Formula	Space group	Case	Theory	Sn Mössbauer isomer shift with respect to CaSnO<sub>3</sub> or SnO<sub>2</sub> [mm/s]	Quadrupole splitting (QS) at the Sn site [mm/s]	Electric field gradient (EFG) V<sub>zz</sub> at tin nuclei [×10²¹ V/m²]	η of the EFG at Sn
Sn<sub>2</sub>GeSi	I-42d, No. 122	Sn-119 Mossbauer data	r2SCAN meta-GGA	1.81	0.23	2.41	0.98